Simulation summary

When a Si atom (bonded to 3 O at 1.61 to 1.63 Å and 1 Si at 2.46 Å; 1.5 Å from the defect's centre; 3.6 Å into the amorphous SiO2 from the interface at the C face (000-1) of 4H-SiC) at an O vacancy (charge 0; 2.3 Å into the amorphous SiO2 from the interface at the C face (000-1) of 4H-SiC) in a stack of nitrided SiO2 on the polar faces of 4H-SiC is calculated with PBEsol ΔSCF on HSE06 geometries (remark: atoms' shifts narrowly missed their lab check; one small model of the interface; the frozen core made Si's shifts 12% too large in test molecules; includes this model's interface dipole), the ΔBE(Si 2p) vs. the interior average of defect-free 4H-SiC is 1.58 eV, the initial-state contribution to the Si 2p core-level shift relative to the mean line position inside defect-free 4H-SiC is 0.79 eV and the screening term in ΔE_B(Si 2p), with the mean line inside the defect-free 4H-SiC taken as zero is 0.79 eV. We ran DFT (r2SCAN) on germanium interstitial at the 90° Shockley partial in silicon (space group Fd-3m, no. 227) (Burgers vector 1/6⟨112⟩, line along ⟨110⟩, glide plane (111), core structure: glide set, with the double-period reconstruction, one defect per 15.4 Å of line) (remark: not checked against measurements) and found that its (+1/0) transition level above the bulk valence band maximum for the defect at the dislocation core is 0.32 eV, its (0/-1) transition level above the bulk valence band maximum for the defect at the dislocation core is 0.51 eV and its Fermi level above the bulk VBM at which the defect in the bulk changes between charge states +2 and 0 is 0.42 eV. We ran LAK with a full core hole on r2SCAN geometries on an O atom (neighbours In at 2.04 Å (which has 5 O), In at 2.11 Å (5 O), In at 2.14 Å (5 O); 2.62 Å from the defect) at an O vacancy (charge +2; the missing O was bonded to 4 In; nearest metals In at 2.1 Å, In at 2.4 Å, In at 2.4 Å, In at 2.7 Å and In at 3.6 Å) in amorphous InGaZnO_x (In/Ga/Zn molar ratio 10/1/1) (remark: such values missed their lab check; a learned potential made the glass) and found that its oxygen K-edge absorption threshold shift ΔE relative to the same atom in the absence of the defect is -0.24 eV and its shift in the center of gravity of the O K-edge absorption relative to the same atom without the defect is 0.04 eV. We ran RPBE//rev-vdW-DF2 on SiFI(ads) → SiF(ads) + I(ads) on HfSi(210) (Si termination, b < c < a setting) and found that its transition-state energy relative to the adsorbed reactant is 0.54 eV. We ran r2SCAN+rVV10 on Hf0.5Zr0.5O2:Al,P (3.12 and 3.12 cat%, respectively) in the monoclinic P21/c phase (cell and ions relaxed to zero stress, single Hf15Zr15AlPO64 SQS cell) (remark: not checked against measurements) and found that its ⟨ε_∞⟩ is 4.61. We ran B2GP-PLYP-D3(BJ)//ωB97X-D3(BJ) on gaseous Sc(SMe)3 (name: tris(methanethiolato)scandium) (remark: not checked against measurements) and found that its ionization energy without geometry relaxation is 8.81 eV, its adiabatic IP (cation undergoes rearrangement) is 8.02 eV, its vertical EA is 0.69 eV, its EA_adiab is 1.04 eV and its anion vertical detachment energy is 1.17 eV. We ran r2SCAN+rVV10 on the reaction O-H* + Co(EtCp)2 → O-Co(EtCp)* + EtCpH (first ligand exchange) on α-cristobalite SiO2(101) with 4.9 single Si-OH groups per nm² (surface cell area 1.63 nm²) (remark: its electronic state is in doubt) and found that its bond distance of the new Co-O bond in the product state is 1.83 Å. We ran HSE06 on r2SCAN geometries on the Hf knock-on in hafnium dioxide (baddeleyite-type P2_1/c (a < b < c, β = 99°), 7-fold coordinated by O, 192 atoms, T = 0 K, PKA direction [-0.66 0.46 -1], 10° from the direction toward a bonded neighbour, passing 0.4 Å from the O atom 2.2 Å ahead, one run at E_PKA = 61.6 eV) (remark: not checked against measurements) and found that its trajectory's peak potential energy above that of the defect-free crystal is 45.48 eV. When a Pd-on-Pb substitution in galena (lead sulphide) is calculated with G0W0@r2SCAN + r2SCAN+rVV10 relaxation energies (remark: spin-orbit coupling matters here, and is left out; less sure for a partly filled d or f shell; not converged with the cell's size; not checked against measurements), the (0/2-) level relative to the valence band maximum is 0.39 eV. We ran DFT (r2SCAN) on bismuth oxyselenide (001) (space group I4/mmm, no. 139) (anti-ThCr2Si2-type structure, 18.4 Å slab, relaxed in the 1×1 cell, a cut that shares one atomic plane's atoms between the two sides, with O outermost on both sides) (remark: the clean faces are a reconstruction, which may need heat to form; may depend on the slab's thickness; on a k-mesh that may miss the band edges) and found that its theoretical energy gap of the slab with surface states taken into account is 1.06 eV. We ran r2SCAN+rVV10 on r2SCAN geometries on Ni interstitial in a-HfAl2O5 (E_F − E_VBM = E_g/2) (remark: not checked against measurements; a learned potential made the glass) and found that its preferred charge state is 2 e. We ran DFT (r2SCAN) on V_O–H complex near the a-Al2O3/a-SiO2 interface (2.6 Å deep in a-Al2O3, measured from interface 1) (remark: one site in one model; includes a wider rearrangement of the stack; a lower structure may be missing; the passivant doesn't stay bonded at the defect; its depth differs with its charge; not checked against measurements) and found that its binding energy relative to interstitial H 2.1 Å into amorphous Al2O3, bound positive, Fermi level at the amorphous Al2O3 valence band edge is 0.07 eV. We ran DD-r2SCAN on a vacancy on the Zr sublattice in zircon (ZrSiO4) (total magnetic moment 2 μB for q = +2 and 1 μB for q = +1) (remark: such values missed their lab check) and found that its E_em for electron capture at q = +2 (vertical, if radiative) is 4.68 eV, its vertical defect-to-conduction-band transition energy, initial charge +1 is 7.51 eV, its classical (Franck-Condon) emission energy for radiative hole capture at charge +1 is 0.17 eV and its vertical hole photoionization energy of the defect in charge state +2 is 3.00 eV. When cyclo[CCHCHCHCH](ads) → cyclo[CCCHCHCH](ads) + H(ads) on Al-terminated ZrAl3(110) (D0_23 structure) is calculated with RPBE//rev-vdW-DF2, the transition-state energy relative to the adsorbed reactant is 1.26 eV. When Co on Al's site in wurtzite AlN (space group P63mc) (charge +1, spin 5/2, about C3v symmetry, nucleus: Al with 4 N at 1.88 to 1.92 Å, 3.1 Å from the atom with the most spin, mean of 3 alike) is calculated with r2SCAN on HSE06 geometries, the ²⁷Al nuclear quadrupole coupling constant (NQCC) is 4.07 MHz and the integrated spin magnetization in the atom's Voronoi volume is 0.012 electrons. We ran ωB97M-V//r2SCAN+rVV10 on the reaction Si2H6(g) → SiH3* + SiH3* (dissociative adsorption; SiH3 goes to the Sb atom and SiH3 to the Ga atom) at two bonded surface atoms (bare Ga and bare Sb) on clean GaSb(110) (1.58 nm² cell) (remark: r2SCAN+rVV10 missed its lab check on barriers) and found that its activation barrier relative to the adsorbed state is 1.79 eV, its transition-state energy relative to the separated reactants is 1.13 eV, its reverse barrier height E_b,rev is 2.13 eV and its maximum uphill energy along the reaction pathway, from any state to any later one is 1.79 eV. When B on Si's site next to Hf on Si's site in beta-Si3N4 (space group P63/m) (in its lowest form at each charge) is calculated with DD-r2SCAN (remark: not checked against measurements), the trace of the relaxation volume tensor for q = -1, E_F at the VBM is 5.0 Å³, the relaxation volume (charge state -1, electron reservoir at the CBM) is 2.7 Å³, the gradient of formation energy against tensile biaxial strain, (001) plane, charge -1, p-type limit (E_F at VBM) is -86 meV/%, the strain derivative of the defect formation energy for uniaxial stress along [100] (tensile strain positive), charge state -1, E_F at the VBM, minimum over defect orientations is -114 meV/% and the max ∂E_form/∂ε for [100] uniaxial stress, tension positive, maximum taken over orientations, charge state q = -1, ε_F = VBM is 26 meV/%. We ran CCSD(T)//ωB97X-D3(BJ) on the vapor-phase conversion of CuI into CuH(CH3)I via CH4 oxidative addition (remark: the same calculation in ωB97M-V missed its lab check on activation energies; a large T1 diagnostic; its basis overbinds saddles with such heavy atoms, so the barrier is probably too low) and found that its 298 K activation enthalpy for the triplet channel measured from the separated-reactant asymptote is 357.7 kJ mol⁻¹. We ran HSE06 on r2SCAN geometries on an O atom (bonded to 1 In and 3 Zn; 3.86 Å from the defect) at interstitial H (charge +1; as a hydroxyl; nearest metals Zn at 2.4 Å, Zn at 2.5 Å, Zn at 2.5 Å, Zn at 2.6 Å and Zn at 2.6 Å) in indium zinc oxide (amorphous, 1 In per 5 Zn) (remark: such values missed their lab check; a learned potential made the glass; includes a lasting rearrangement of the glass) and found that its NQCC C_Q for ¹⁷O is -1.95 MHz. When an Al vacancy near the interface of Si3N4 on the polar faces of Al0.25Ga0.75N (3.9 Å into the Al0.25Ga0.75N from interface 2, the N face, (000-1), of Al0.25Ga0.75N against Si3N4, at a site bonded to 4 N) is calculated with hybrid DFT (HSE06) (remark: one site in one model; this method missed its lab check), the isotropic N-14 hyperfine coupling constant of the atom with the largest spin density, charge state -2 is 33.4 MHz. We ran LC-ωPBE-D3(BJ)/SMD//B3LYP-D4 with no outer waters and a literature proton hydration energy on the aqueous acid–base equilibrium [Pt(C2O4)(H2O)2] ⇌ H⁺ + [Pt(C2O4)(OH)(H2O)]⁻ (ligand, in any protonation state: oxalate) (remark: the same calculation in ωB97M-V/SMD missed its lab check; the method's mean absolute error on like measurements is 4.1 log units) and found that its ionisation constant pKa at 25 °C is 5.2. We ran PBEsol ΔSCF on HSE06 geometries on an added O atom (bonded to 2 Si at 1.61 to 1.62 Å with an angle of 162°; 2.0 Å into the Si from the interface) at interstitial O (charge 0; 2.0 Å into the Si from the interface) in a stack of SiO2 on Si(110) (remark: atoms' shifts narrowly missed their lab check; one small model of the interface; includes this model's interface dipole) and found that its ΔBE(O 1s) vs. the interior mean of defect-free amorphous SiO2 is -1.34 eV, its initial-state contribution to the O 1s core-level shift relative to the mean line position inside defect-free amorphous SiO2 is 0.01 eV and its O 1s final-state shift, referenced to the mean peak position in the interior of the pristine amorphous SiO2 is -1.35 eV. We ran DD-r2SCAN on an Ag-on-Ti substitution in tetragonal strontium titanium oxide (space group I4/mcm, no. 140) (total magnetic moment 1 μB for q = -2 and 0 μB for q = -3) (remark: depends on the cell's size; may include a distortion of the host itself; such values missed their lab check) and found that its PL band width W(0 K) for hole capture by the -3 state is 0.48 eV. We ran r2SCAN ΔSCF on r2SCAN+rVV10 geometries on an F atom (in F5W; bonded to W, and to Al of the surface; F-W 2.12 Å, F-surface Al 1.78 Å) of reacted WF6 (split into F5W (on Al and O) and F (on Al)) on bare amorphous Al2O3 (coverage 0.90 per nm²) (remark: not checked against measurements; one small patch, and a learned potential made the glass; other products may be lower) and found that its initial-state component of the F 1s binding energy shift with respect to F bound to W in gaseous WF6 is -0.16 eV.